Simulation summary

Crystal	Space group	System	Functional	Remark	Result
adsorbate-free α-Al$_{2}$O$_{3}$(0001) surface	-	reaction NH3 → NH2* + H* (dissociative adsorption), 1.37 nm² cell	RPBE//r2SCAN+rVV10	not checked against measurements	E$_{ads}$ of the unreacted molecule (negative = bound) -1.33 eV; E(product) − E(separated reactants) -0.51 eV; best-site reaction energy, separated reactants to product (best of the sites found) -0.76 eV
the gas-phase ion-pair formation e⁻ + In(SH)3 → In(SH)2⁺ + SH⁻ + e⁻	-	-	ωB97M-V//ωB97X-D3(BJ)	not checked against measurements	0 K thermochemical threshold energy 7.96 eV
pristine Mo(110)	-	C atom (bonded to 2 H and 2 C; 4.2 Å above the adsorbate-free surface's top heavy atom) of intact adsorbed HexSH, coverage 0.89 per nm²	r2SCAN+rVV10	at best metastable, as a reacted form is lower	C–H bond length 1.10 angstrom; carbon–carbon bond length 1.52 angstrom
gas-phase reaction NbCp(CO)4 → Nb(CO)4 + Cp	-	-	rev-vdW-DF2//PBE0-D3(BJ)	not checked against measurements	ΔH$_{rxn}$ at 298 K 445.4 kJ/mol
a-SiO$_{2}$ with a surface OH coverage of 4.1 per nm²	-	(cyclopentadienyl)tris(dimethylamido)hafnium adsorbed on a full inhibitor layer of 1,2,4-triazole (bound by triazole + OH* → C2H2N3* + H2O; 3.4 per nm²), 1.45 nm² cell	ωB97M-V//r2SCAN+rVV10	not checked against measurements; one patch of a glass that a learned potential made; the slab has a lower form	E$_{ads}$ of the molecule (negative = bound) -1.03 eV
reaction Sc(Cp)* → Sc(cyclo[CCHCHCHCH])* + H* on Al/Sc-terminated Al3Sc(111) precovered with 13.8 Al per nm²	-	1.16 nm² cell	optB88-vdW//rev-vdW-DF2	the same calculation in rev-vdW-DF2 missed its lab check on clean surfaces' barriers	activation energy (E$_{a}$) relative to the adsorbed reactant state 1.69 eV; transition-state energy relative to that on the clean surface, both referenced to the gas phase 0.75 eV
InGaZnO$_{4}$ (amorphous, low density, 4.75 g/cm³)	-	Zn atom (bonded to 4 O; 3.31 Å from the defect) at interstitial H (charge +1; as a hydroxyl; nearest metals Ga at 2.4 Å, In at 2.6 Å, Zn at 2.8 Å, Ga at 3.2 Å and Zn at 3.3 Å)	HSE06 on r2SCAN geometries	such values missed their lab check; a learned potential made the glass	C_Q(⁶⁷Zn) 20.8 MHz
gas-phase DEA reaction C$_{2}$H$_{4}$ + e⁻ → C$_{2}$H$_{3}$ + H⁻	-	parent molecule: ethylene	r2SCAN-D4//ωB97X-D3(BJ)	not checked against measurements	0 K thermochemical threshold energy 3.79 eV
a-InGaZnO (In:Ga:Zn = 2:1:1)	-	O atom (bonded to 2 In and 1 Ga; 2.72 Å from the defect) at an O vacancy holding one H (charge -1; as H on metal; the missing O was bonded to 2 Ga and 1 Zn; nearest metals Ga at 1.7 Å, Ga at 1.9 Å, Zn at 2.4 Å, Ga at 2.6 Å and Ga at 3.7 Å)	r2SCAN	such values missed their lab check; a learned potential made the glass; the structure isn't a minimum in HSE06; metals trap two of the electrons, and in HSE06 such forms are almost never as stable as charge +1	C_Q (e²qQ/h) of ¹⁷O 4.99 MHz; electric field gradient asymmetry parameter 0.20
amorphous HfOF$_{2}$ (a-HfOF$_{2}$)	-	reaction Hf(CH3)2* + F* + CH4(g) → Hf(CH3)3* + HF(g) at a top Hf atom (originally bonded to 6 F), 1.39 nm² cell	rev-vdW-DF2//r2SCAN+rVV10	not checked against measurements; one site of one small amorphous model	reaction energy for uptake of the ligand 2.43 eV
reaction cyclo[C(CH2CH3)CH2CH2CH2CH]* → cyclo[C(CH2CH3)CH2CH2CHCH]* + H* on Ni/Si-terminated NiSi(010) (axes b < a < c)	-	-	RPBE//rev-vdW-DF2	-	activation energy (E$_{a}$) relative to the adsorbed reactant state 1.39 eV; apparent activation energy relative to the gas-phase reactant 1.00 eV
polar orthorhombic (Pca21) ZrO2 with Ti on 6.25% of the cation sites	-	clamped to the polar phase's (001) plane at 0% biaxial strain, in its own lowest orientation, one quasi-random Zr30Ti2O64 cell	PBEsol	not checked against measurements	calculated band gap E$_{g}$ (counting any defect levels) 3.03 eV
CH2OH adsorbed on N-terminated ε-TaN(10-11)	-	-	rev-vdW-DF2	this method missed its lab check	formation energy E$_{f}$ with respect to gaseous CH$_{4}$, H$_{2}$O and H$_{2}$ -0.01 eV
a-InGaZnO (In:Ga:Zn = 1:1:2)	-	Zn atom (bonded to 4 O; 2.97 Å from the defect) at an O vacancy (charge 0; the missing O was bonded to 2 In and 2 Zn; nearest metals Zn at 1.7 Å, In at 1.7 Å, In at 2.3 Å, Zn at 3.0 Å and Ga at 3.5 Å)	r2SCAN	not checked against measurements; a learned potential made the glass; the structure isn't a minimum in HSE06; with the core hole its sign may differ	initial-state ΔBE(Zn 1s) vs. the Zn mean in the defect-free film 0.21 eV; ΔE$_{B}$(Zn 1s, initial state) with respect to the same site in the defect-free cell 0.16 eV
a single Cu adatom on Rh(111) under 3% of biaxial compression	-	-	PBEsol	-	distance to the closest Rh atom at the transition state for the easiest surface hop 2.40 angstrom; perpendicular height at the transition state for the most favourable hop, referenced to the clean surface's highest atom 1.97 angstrom; Bader charge at the transition state of the lowest-barrier hop 0.20 e; abs(μ$_{spin}$) on the adatom (Hirshfeld, easiest-hop saddle) 0.00 μ_B
deprotonation of [In(C$_{2}$H$_{7}$O$_{7}$P$_{2}$)(H$_{2}$O)$_{4}$]²⁺ in water to give [In(C$_{2}$H$_{6}$O$_{7}$P$_{2}$)(H$_{2}$O)$_{4}$]⁺ and H⁺	-	ligand, in any protonation state: 1-hydroxyethane-1,1-diphosphonate	ωB97M-V/C-PCM//B3LYP-D4 with no outer waters and a literature proton hydration energy	the same calculation in ωB97M-V/SMD missed its lab check	acid ionization constant (pK_a) at 25 °C -9.4
α-AlF3(01-12) with one added AlF3 unit	-	reaction Al* + 3 F* + C2H6(g) → AlF2(C2H5)(g) + HF(g) at the added Al atom (originally bonded to 5 F), 1.92 nm² cell	HSE06-D3(BJ)//r2SCAN+rVV10	r2SCAN+rVV10 missed its lab check on which materials etch	overall reaction energy per atom removed 4.92 eV
clean AlN(10-10) surface	-	surface Al atom (bonded to 3 N, and to Cl of the adsorbate; level with the adsorbate-free surface's top heavy atom; Al-N 1.85 to 1.91 Å, Al-adsorbate Cl 2.34 Å; one of 2 alike) beside reacted AlCl3 (split into AlCl2 (on Al and N) and Cl (on Al)), coverage 1.08 per nm²	PBEsol ΔSCF on r2SCAN+rVV10 geometries	its lab check passed, but had no case like this; its calibration, in a metal, may not carry over; other products may be lower	Al 2p3/2 core ionization energy (relative to the vacuum level of the surface with no adsorbate, calibrated using one experimental peak) 78.64 eV
GaP (gallium(III) phosphide)	-	Ga vacancy (V$_{\mathrm{Ga}}$), in its lowest form at each charge	HSE06	not checked against measurements	defect level E(-2/-3) − E$_{v}$, hydrostatic strain with ΔV/V₀ = -1.5% 1.109 eV; defect level E(-2/-3) − E$_{v}$, hydrostatic strain with ΔV/V₀ = +1.5% 1.130 eV; defect level (-2/-3) above E$_{v}$ with +2% biaxial strain in the (001) plane, in the energetically preferred orientation 1.014 eV; thermodynamic transition level (-2/-3) relative to the valence band maximum, uniaxial stress along [110] giving -1% strain, energetically preferred orientation 1.083 eV; thermodynamic transition level (-2/-3) relative to the valence band maximum, uniaxial stress along [110] giving +1% strain, energetically preferred orientation 1.108 eV
an extra Ga atom in amorphous Si3N4	-	charge +2, Fermi level at mid-gap, mean over cells' lowest sites	DD-PBE0 on r2SCAN geometries	not checked against measurements; a learned potential made the glass; the guest binds to a flaw of the glass in some cells; the glass settled further in some cells; charge or spin leaves the guest in some cells	solution energy with a gas-phase Ga atom as reference -0.77 eV
cubic dititanium carbide	-	-	RPBE//rev-vdW-DF2	not checked against measurements	enthalpy of formation -0.65 eV per atom
bare ruthenium(10-10) versus amorphous HfO$_{2}$, OH coverage 6.7 nm⁻²	-	initial uptake of MoO2Cl2 with no inhibitor, precursor at 10 Pa	transition-state theory on rev-vdW-DF2//r2SCAN+rVV10 (no better than guessing on published processes)	this method missed its lab check on sticking probabilities; first steps on ideal surfaces, not a film's selectivity; one patch of a glass that a learned potential made; this approach missed its lab check on selectivity; uptake on Ru(10-10) may be too high	log10 uptake rate on Ru(10-10) minus log10 uptake rate on HfO$_{2}$ at 250 °C 0.0; log10 uptake rate on Ru(10-10) minus log10 uptake rate on HfO$_{2}$ at 400 °C 0.1; log10 uptake rate on Ru(10-10) minus log10 uptake rate on HfO$_{2}$ at 550 °C 0.4
HfAl	Cmcm	Al vacancy	r2SCAN	not checked against measurements	migration volume ΔV$_{m}$ (∥ a) 3.0 Å^3; ν$_{0}$ (Vineyard), a-axis hop 21 THz; magnitude of the unstable-mode frequency at the saddle point along the a direction 4.2 THz
step from cyclo[C(CHC)CHCHCHCH]* and O* (initial state) to cyclo[C(CHC)CCHCHCH]* and OH* (final state) on the Ir(111) facet	-	-	RPBE//rev-vdW-DF2	not checked against measurements	ΔE$_{rxn}$ (species adsorbed separately) 0.78 eV